Simulation summary

| crystal | system | theory | remark | ⁶⁷Zn quadrupolar coupling constant C_Q [MHz] |
|---|---|---|---|---|
| amorphous InGaZnO4 (cooled at 3 K/ps) | Zn atom (bonded to 4 O; 3.59 Å from the defect) at interstitial H (charge +1; as a hydroxyl; nearest metals Zn at 2.4 Å, In at 2.7 Å, Zn at 2.9 Å, Ga at 3.0 Å and Zn at 3.0 Å) | LAK on r²SCAN geometries | such values missed their lab check; a learned potential made the glass; includes a lasting rearrangement of the glass | 26.2 |